Y2GaIrW2O12 (Pc), (010) surface, on: cation by r²SCAN => cation-site NH3 adsorption energy -1.81 eV
Rb2LuScO4 (C2/m) by r2SCAN+rVV10 => E_form -3.00 eV atom⁻¹
Ca5Ir2ICl (Aea2) by r²SCAN => elongation of the Wulff polyhedron 1.01, equilibrium morphology flatness 4.08, relative area of the most exposed facet family in the Wulff construction 65 %, weighted surface energy of the Wulff shape 0.30 J/m^2, formation energy ΔE_f for a 5 nm crystallite -0.880 eV atom⁻¹, sphericity of the Wulff shape 0.69
TeSe3O (P1), N on O's site by the study of a defect (r2SCAN+rVV10, along one configuration coordinate) => Huang-Rhys factor of the defect 33.5, room-temperature linewidth of the acceptor emission band 0.39 eV
WSi2N4 (P63/mmc) by r²SCAN => shear modulus G 82 GPa, Young's modulus (Y) 197 GPa
MoIn26P26Cl (R3m) by r2SCAN+rVV10 => maximum on-site magnetic moment 2.34 μB, saturation magnetization 0.00 T, absolute value of the spin polarization at E_F 0.00 %, magnetic energy difference ΔE = E_other − E_FM (lowest-energy other order) -35 meV per magnetic atom
alpha-YAl3, point defect H_i by r²SCAN => binding energy of an extra hydrogen atom to the host lattice -0.19 eV, ΔV_rel(H_i) 1.7 Å^3, change in the cell's net magnetic moment due to a single hydrogen interstitial 0.00 μB
AcNiGa(103) slab (P4/nmm), no spin by r²SCAN => vacuum work function 2.93 eV